DFT results

We ran DFT (PBEsol) on AsGaMgO in Pca2₁, no. 29 and found that its calculated E_g is 0.8 eV.

When NiSiZr in Imma, no. 74 is calculated with HSE06 hybrid DFT, the calculated E_g is 0.0 eV.

When Ba₂BiCd₆Sb in Amm2, no. 38 is calculated with r²SCAN+SOC, the calculated E_g is 0.0 eV.

We ran r²SCANh on I₄KRb₃ in Cmmm, no. 65 (-2% equibiaxial strain in (001)) and found that its calculated E_g is 5.0 eV.